DFT results

Within HSE06 on r2SCAN geometries, an O atom (bonded to 3 Ga at 1.86 to 1.88 Å) in amorphous multicomponent oxide with In, Ga and Zn cations in a mole ratio of 1:4:1 (undefected host, quenched structure no. 3) (remark: such values missed their lab check; a learned potential made the glass) is found to have a quadrupole coupling C_Q of ¹⁷O of 5.33 MHz.
Within PBEsol on HSE06 geometries, Y_Si in zinc-blende SiGe (an ordered alloy, charge 0, spin 1/2, about Cs symmetry, nucleus: Y with 4 Ge at 2.73 to 2.82 Å and 1 Si at 3.33 Å, part of the defect, 2.82 Å from the atom with the most spin) (remark: sensitive to the k-mesh; rough, as it's sensitive to the k-mesh; the isotropic part lacks core polarization) is found to have an isotropic ⁸⁹Y hyperfine coupling a of -2.47 MHz and an axial ⁸⁹Y hyperfine coupling b (A∥ = a + 2b) of -2.45 MHz.
An ordered monolayer of the sulfonic acid C4H10O3S (R-SO3H → RSO3* + ½ H2, R = butyl) on clean Ir(111) was studied in r2SCAN+rVV10 on rev-vdW-DF2 geometries (remark: not checked against measurements; a thicker slab probably binds a little more strongly; a small difference, which magnifies errors), where its reaction energy per added molecule (on going from 3.93 to 4.49 per nm², negative if favourable) equals -1.6 eV and its reaction energy per added molecule (on going from 4.49 to 5.24 per nm², negative if favourable) equals -1.4 eV.
Within LAK on r2SCAN geometries, InAs:Sb (F-43m, N_Sb = 5.6×10²⁰ cm⁻³, 3.12% of As sites) (ordered neutral dopants, r2SCAN+rVV10 lattice parameters of the pristine host, spin-orbit coupling neglected) (remark: not checked against measurements) is found to have a dopant scattering potential for electrons (rms matrix element times cell volume, between states 0.90 Å⁻¹ apart and 1.27 eV from the band edge) of 60 eV Å³.
Within r2SCAN meta-GGA, Al_Y–O_i in cubic yttrium oxide (charge -2, C1 symmetry, local vibrational mode: the 2nd highest of 5, mainly a stretch of O-Al) (remark: its lab check passed, but had no case like this) is found to have a harmonic wavenumber of 715 cm-1 and a harmonic wavenumber (¹⁸O in place of ¹⁶O at an O 1.79 Å from the defect's Al) of 691 cm-1.
Within HSE06 hybrid DFT, a Ge dangling bond (backed by two O and one Ge) with added NH2 near the interface of GeO2 on Ge(001) (model 2) (1.2 angstroms inside the GeO2 (amorphous) from interface 1) (remark: one site in one model; shallow levels aren't counted; a lower structure may be missing; its depth differs with its charge) is found to have a stable charge across the gap of Ge of 0.00 e.
Within HSE06 hybrid DFT, Al_In–Mg_In in bixbyite indium oxide in Ia-3 (q = 0, S = 1/2, 6-fold and 6-fold coordinated In sites with mean O–In distances of 2.18 and 2.19 Å, approximate C1 symmetry) (remark: a lower, rearranged state exists) is found to have a net spin on all the Al atoms of -0.01 electrons, a net spin on all the In atoms of -0.01 electrons, a net spin on all the Mg atoms of 0.00 electrons and a net spin on all the O atoms of 1.03 electrons.
I trapped at a vacancy of Ti in tetragonal dititanium nitride in P42/mnm (I coordinated by 8 Ti and 2 N, host N displaced from the lattice sites) was studied in RPBE on rescaled r2SCAN geometries (remark: not checked against measurements; the lowest interstitial has a host atom off its site, which may take a high barrier to reach; in the undisturbed crystal it would dissolve less, bind to vacancies more strongly and perhaps move faster; the small cell strains the interstitial, raising its energy), where its binding energy of interstitial I to the vacancy (positive if they attract, without zero-point energy) equals 5.17 eV and its binding energy of interstitial I to the vacancy (positive if they attract, with zero-point energy from r2SCAN) equals 5.18 eV.
Within r2SCAN+rVV10//rev-vdW-DF2, the surface reaction Rh(cyclo[CCHCHCHCH])_ads → Rh_ads + cyclo[CCHCHCHCH]_ads on Rh(100) (remark: this method puts whole depositions too far uphill; an adsorbate's ring lies on the surface, and has nearly left its metal) is found to have a reaction energy (each species adsorbed separately) of 0.58 eV.
Within r2SCAN on HSE06 geometries, W_Ga in gallium arsenide (charge +1, spin 1, about Td symmetry, nucleus: Ga with 4 As at 2.45 to 2.46 Å, 8.01 Å from the atom with the most spin, mean of 12 alike) is found to have a net spin on the atom (in its Voronoi cell) of 0.002 electrons.
Within RPBE + defect scattering theory, an added Ti atom in orthorhombic titanium monosilicide in Pnma (kick-out configuration on an Si site) (remark: not checked against measurements; only the initial slope, as a whole at.% may add far less; less reliable, as a host atom has left its site; it's magnetic in only some functionals) is found to have a residual resistivity in the dilute limit (averaged over directions) of 118 μΩ cm per at.%.
Within TASK on r2SCAN+rVV10 geometries, a short-circuited RhAl(110)/Hf0.5Zr0.5O2(001)/RhAl(110) capacitor with a ferroelectric Pca2_1 film (tFE = 8 cation layers, ordered alloy, RhAl (CsCl type) strained to match the FE, single domain, abrupt electrode/FE interfaces, P = 0 for cubic fluorite) (remark: not checked against measurements) is found to have an out-of-plane electric field in the film (negative if it opposes the polarization) of 4.1 MV/cm.
Bi_Hf in hafnon (hafnium silicate) (N↑ − N↓ equivalent to 0 μB at q = +1 and 1 μB at q = 0) was studied in HISS (remark: such values missed their lab check), where its emission width at 0 K (electron capture at charge +1) equals 0.70 eV and its emission width at 0 K (hole capture at charge 0) equals 0.61 eV.
Within PBEsol ΔSCF on r2SCAN+rVV10 geometries, an O atom (in C9H22O4V; bonded to C and V; one of 3 alike) of the adsorbed product of the step O-H* + VO(OiPr)3 → O-V(OH)(OiPr)3* on hydroxylated α-cristobalite SiO2(101) (single silanols, 4.9 OH/nm²) (θ = 0.61 nm⁻²) (remark: its lab check passed, but had no case like this; the product may have lower forms) is found to have a core-level O 1s binding energy (from the vacuum level of the adsorbate-free surface, calibrated to one measured line) of 537.26 eV and a core-level O 1s binding-energy shift (relative to the substrate's own line) of -0.68 eV.
Within r2SCAN meta-GGA, a Si dangling bond (backed by three Si, a centre of the Pb family) with added O near the interface of SiO2 on Si0.75Ge0.25(110) coherently strained to Si (Si0.75Ge0.25 side of interface 2, d = 0.8 Å) (remark: one site in one model; the site was built around H, so may be tight; a lower structure may be missing; the passivant also bonds to other atoms; the defect moves or rebonds away from this site; not checked against measurements) is found to have a passivation reaction energy (negative if exothermic) exchanging atoms with O2 molecules (Fermi level at mid-gap of Si0.75Ge0.25) of -3.20 eV and a passivation reaction energy (negative if exothermic) from H2O, releasing H2 (Fermi level at mid-gap of Si0.75Ge0.25) of -0.71 eV.
An H atom (neighbours In at 1.79 Å (which has 4 O), In at 2.01 Å (4 O); nearest O at 2.52 and 2.67 Å) at an O vacancy holding two H (charge +2; as one H on metal and a hydroxyl; the missing O was bonded to 3 In and 1 Ga; nearest metals In at 2.0 Å, In at 2.2 Å, Ga at 2.4 Å, In at 2.8 Å and In at 3.8 Å) in amorphous In-Ga mixed oxide with a molar In-to-Ga ratio of 1:1 was studied in LAK on r2SCAN geometries (remark: such values missed their lab check, which had only other elements; a learned potential made the glass), where its quadrupole coupling C_Q of ²H equals 0.070 MHz and its field-gradient asymmetry η equals 0.13.
An O atom (neighbours Ga at 1.83 Å (which has 4 O), Ga at 1.86 Å (4 O), Zn at 2.09 Å (3 O); 3.44 Å from the defect) at an O vacancy holding one H (charge 0; as H on metal; the missing O was bonded to 1 Ga and 3 Zn; nearest metals Zn at 1.8 Å, Ga at 1.9 Å, Zn at 1.9 Å, Zn at 2.0 Å and Zn at 3.7 Å) in amorphous Ga-Zn mixed oxide with a molar Ga-to-Zn ratio of 1:1 was studied in HSE06 on r2SCAN geometries (remark: a learned potential made the glass; it may ionize in a larger cell; this form is never the stable one in HSE06), where its net s spin on the atom (in its PAW sphere) equals 0.010 electrons and its net p spin on the atom (in its PAW sphere) equals 0.034 electrons.
W_In–V_Ga in monoclinic IGZO in P2/m (ordered cation arrangement, at the In site with 6 O nearest neighbours, mean distance 2.19 Å, net magnetization 2 μB in charge state +2 and 1 μB in charge state +1) was studied in r2SCAN meta-GGA (remark: one charge would lose its carrier to a band; such energies were too low in their lab check), where its vertical emission energy if radiative (electron capture at charge +2) equals 1.42 eV and its vertical photoionization energy (hole release from charge +2) equals 0.37 eV.
Randomly placed Ag atoms on Ru sites in Ru in P63/mmc (3.1 per 100 lattice sites) was studied in LDA on PBEsol geometries, where its density of states at the Fermi level equals 0.85 states/(eV atom).
Within r2SCAN on HSE06 geometries, Au_Si–Sn_Si in silicon (charge +1, spin 1, about C3v symmetry, nucleus: Sn with 3 Si at 2.54 Å and 1 Au at 2.70 Å, part of the defect, 2.7 Å from the atom with the most spin) (remark: the ground state is unsure) is found to have a net spin on the atom (in its Voronoi cell) of 0.014 electrons.
Within r2SCAN ΔSCF, Bi_B in cubic boron arsenide (charge 0, atom: As with 3 B at 2.02 to 2.04 Å and 1 Bi at 2.59 Å, 2.6 Å from the defect) (remark: such values missed their lab check; one k-point can split like atoms by about 0.3 eV) is found to have a core-level As 3d binding-energy shift (relative to the perfect crystal) of -0.59 eV, an initial-state part of the As 3d shift (relative to the perfect crystal) of -0.16 eV and a final-state (screening) part of the As 3d shift (relative to the perfect crystal) of -0.43 eV.
Within rev-vdW-DF2, an ordered monolayer of the carboxylic acid C5H10O2 (R-COOH → RCOO* + ½ H2, R = butyl) on bare Cu(110) (3.72 molecules per nm², 1 per cell) (remark: not checked against measurements) is found to have a work function of the uncoated surface of 4.73 eV.
(001)-oriented polar orthorhombic ZrO2 (space group Pca2_1) between short-circuited titanium-terminated TiN(111) electrodes (8 cation planes thick, rock-salt TiN strained to fit the film, abrupt single-domain model, polarization counted from cubic fluorite, with 1/2 O added for each outermost cation at its top interface, polarized toward the top interface) was studied in PBEsol on r2SCAN+rVV10 geometries (remark: the same calculation in HSE06 missed its lab check), where its electron barrier (interface that the polarization points away from) equals 0.77 eV, its electron barrier (interface that the polarization points toward) equals 0.31 eV, its hole barrier (interface that the polarization points away from) equals 3.08 eV and its hole barrier (interface that the polarization points toward) equals 3.54 eV.
Ti diffusion along the Σ11 (332)[1-10] symmetric tilt grain boundary in fcc Al was studied in DFT (PBEsol) (remark: the same calculation in r2SCAN missed its lab check), where its migration barrier of the pair of substitutional Ti and a vacancy on Al sites (along [1-10]) equals 1.15 eV, its migration barrier of the pair of substitutional Ti and a vacancy on Al sites (along [11-3]) equals 1.69 eV and its migration barrier of the Ti interstitial or interstitialcy (along [11-3]) equals 1.62 eV.